crystal  symmetry  system  theory  remark  surface energy [J m⁻²]
(110)-oriented CoPtNi surface  I4mm  9.3 Å thick  EAM (force field)  -  2.4
(11-20)-oriented NaCaLaI₆ surface  P312  4.0 Å thick  PET-OMat-S+D3(BJ) (machine-learned potential)  -  0.3
(11-20)-oriented Si₂CGe surface  R3m  5.2 Å thick  revPBE  doubtful: it includes the strain energy of another functional's geometry  0.5
(001)-oriented Zr₂N surface  P4₂/mnm  4.9 Å thick  DFT-r2SCAN  -  2.3